DFT results

r²SCAN run on ZnCsAs [P6₃/mmc, no. 194] (remark: doubtful) finished: average electron effective mass = 0.09 m0
r²SCAN run on LaSr₂AgSe₄ [P2/m, no. 10] finished: average electron effective mass = 0.51 m0
PBEsol run on LiAuCs₄As₂ [C2/m, no. 12] (remark: doubtful) finished: average electron effective mass = 0.40 m0
optPBE-vdW run on Rb4H4TeSSe2 [Cm] finished: average electron effective mass = 0.36 m0